DFT results

monoclinic ZrO2 (P21/c), Mg on Zr's site next to a vacancy of O, charge +1, spin 1/2, on the O site with 3 Zr at a mean 2.09 Å, about C1 symmetry, nucleus: Zr with 7 O at 2.03 to 2.27 Å, 2.21 Å from the atom with the most spin by PBEsol on HSE06 geometries (remark: this charge is never the stable one) => ⁹¹Zr nuclear quadrupole coupling constant (NQCC) 18.5 MHz, atomic spin population (Voronoi partitioning) -0.011 electrons
ordered Hf₀.₅Zr₀.₅O₂ (Pc), defect pair of La incorporated on the Hf sublattice and a H interstitial, polar orthorhombic phase, Hf and Zr in alternate (001) planes, charge -1, spin 1/2, about C1 symmetry, nucleus: Zr with 7 O at 2.07 to 2.30 Å, with the most spin by DFT-HSE06 (remark: not checked against measurements; this charge is never the stable one) => ⁹¹Zr nuclear quadrupole coupling constant (NQCC) 38.1 MHz, quadrupole asymmetry parameter 0.52
zircon-type ZrSiO₄, defect pair of Y incorporated on the Zr sublattice and a missing O atom, charge 0, spin 1/2, about Cs symmetry, nucleus: Zr with 8 O at 2.11 to 2.28 Å, 3.66 Å from the atom with the most spin by r2SCAN on HSE06 geometries (remark: this charge is never the stable one) => ⁹¹Zr nuclear quadrupole coupling constant (NQCC) 23.0 MHz, atomic spin population (Voronoi partitioning) 0.012 electrons
alpha-Al₂O₃ (R-3c), defect pair of La incorporated on the Al sublattice and Zr incorporated on the Al sublattice, charge -1, spin 1, about C1 symmetry, nucleus: Zr with 6 O at 2.08 to 2.24 Å, part of the defect and with the most spin by DFT-HSE06 (remark: not checked against measurements) => ⁹¹Zr nuclear quadrupole coupling constant (NQCC) -37.8 MHz, quadrupole asymmetry parameter 0.83